## As1 Ga1, tin on the gallium site neighboring beryllium on the gallium site, charge 0, Cs symmetry
PBEsol at r2SCAN's lattice results
average distance between the defect Be and its 4 neighbouring As atoms in a supercell of 64 lattice sites sampled at a single k-point: 2.276 angstrom